DFT results

With DFT-HSE06, we obtain for Li on Mo's site in 2H-MoTe2 (P63/mmc) a closest lithium–tellurium distance, charge state -3 of 2.74 Å and a Δr(Li) from the lattice site, q = -3 of 0.12 Å.
Calculations on Li substituting for Bi in BiSbTe₃ (P2/m) (ordered alloy) with DFT-HSE06 yield a closest lithium–tellurium distance, charge state -2 of 2.90 Å and a Δr(Li) from the lattice site, q = -2 of 0.04 Å.